Computed values

Within r²SCAN, ZnCd4O5 in I-4 is found to have a compression modulus of 115 GPa.
Within r2SCAN+rVV10, 1T-TiS2 in P-3m1 is found to have a compression modulus of 42 GPa. Experiment gives TiS2 (P-3m1) a bulk modulus of 45.9 GPa.
Within r²SCAN, SrGeTeO6 in P312 is found to have a compression modulus of 112 GPa.
epsilon-InAu3 was studied in r²SCAN, where its compression modulus equals 127 GPa.
SnTa3S6 in P63/mcm was studied in r²SCAN, where its compression modulus equals 70 GPa.
Cu2SiS3 in Cmc21 was studied in r²SCAN, where its compression modulus equals 88 GPa.
Within r²SCAN, CaFe2O4-type Dy2BaO4 is found to have a compression modulus of 127 GPa.
OsSbTe in P21/c was studied in r2SCAN+rVV10, where its compression modulus equals 132 GPa.
Sc3Cu4Si4 in Immm was studied in r²SCAN, where its compression modulus equals 129 GPa.
Within r²SCAN, Zr2NTe in R3m is found to have a compression modulus of 143 GPa.
Within r²SCAN, HfNa2Si2O7 in P-1 is found to have a compression modulus of 61 GPa.
Within r2SCAN+U, Ni9CuO10 in P-1 is found to have a compression modulus of 209 GPa.